Simulation summary

GGA-PBEsol predicts that CoNi3HfZrSi4 in P2 has an average distance between Co and its 4 nearest neighbours of 2.233 Å and an average distance between Ni and its 4 nearest neighbours of 2.243 Å.